Calculated properties

Ruddlesden-Popper Ba4Ti3O10, (001) film at 0% biaxial strain, space group Fmm2, the ideal Ruddlesden-Popper cell's axes a ≤ b, single domain at 0 K and fixed strain by LDA (remark: the same calculation in r2SCAN+rVV10 missed its lab check; the cell is polar, so this may be a frozen ferroelectric's response) -> average static dielectric constant 98.7, out-of-plane static κ 37.1, ε_s along a 130, b-axis static dielectric constant 130, c-axis static dielectric constant 37.1